Simulation summary

TiZn16 (Cmcm); rev-vdW-DF2; closest Ti-Zn contact: 2.740 angstrom; nearest-neighbour Zn-Zn distance: 2.504 angstrom